| Formula | Space group | Case | Method | Remark | Result |
|---|---|---|---|---|---|
| Cs₂SeF₂Br₄ | I4/mmm | - | LDA | - | E_form -1.65 eV/atom |
| Ga₄PAs₂Sb | P4̄2m | - | PET-OMAD-S (machine-learned potential) | - | B0 62 GPa |
| Rb₄I₃BrF₄ | Amm2 | +1% [001] uniaxial strain | MACE-MPA-0+D3(BJ) (machine-learned potential) | - | E_strained − E_unstrained 0.534 meV atom⁻¹; σ_uniaxial (tensile > 0) 0.521 GPa |
| 4H-ZnS | - | +2.4% [112̄0] uniaxial strain | PBEsol | - | E_strained − E_unstrained 3.154 meV atom⁻¹; σ_uniaxial (tensile > 0) 2.184 GPa |
| BeZn4SeTe4 | Imm2 | -0.75% biaxial strain in the (001) plane | r2SCAN | - | calculated minimum direct energy gap 1.930 eV |
| Co4Sb3AsS4 | P1 | - | PBEsol | doubtful | conduction-band effective mass 2.59 m₀ |
| HfGe3Si2N8 | R3m | - | PET-OMat-S (machine-learned potential) | - | C44 87.44 GPa; ν_VRH 0.291; vL (polycrystal) 7.601 km/s; transverse sound velocity vt of the polycrystalline aggregate 4.125 km/s; θD^el 629.9 K |
| CdZnSSe | P3m1 | - | HSE06 | - | V/N 24.3 Å³/atom |
| In3Al2SbTe6 | C2/m | - | r2SCAN | - | DOS near EF (about ±0.4 eV) 0.232 states/eV per atom; isotropic shear modulus μ (Hill approximation) 17.36 GPa; polycrystalline Young's modulus (Hill) 44.57 GPa; frequency of the highest optical mode at Γ in the computed cell 226.2 cm⁻¹; ΔE_mix vs. R3̄m InSbTe₂ and R3̄m InAlTe₂ 11.94 meV atom⁻¹; ν_VRH 0.284 |
| SrCa₂Cu | P4mm | in the unit cell of SrCa₂Au | r2SCAN | - | ab-plane electron-phonon resistivity at 300 K 24.22 μΩ·cm; 300 K lattice-scattering resistivity along c 19.83 μΩ·cm; electron-phonon coupling parameter 0.260; conduction-electron mean free path at 300 K 10.06 nm |
| Hf₂ZnN | R3̄m | - | r2SCAN | - | crystallographic density Dx 11.78 g cm⁻³; ⟨dNN⟩ 2.396 Å; unit-cell parameter a 3.214 Å; cell parameter along the c axis 20.63 Å; mean bond length between the Hf site and its 3 nearest neighbours 2.239 Å |
| V₅Pd | Cmmm | - | PBEsol | - | B0 207 GPa |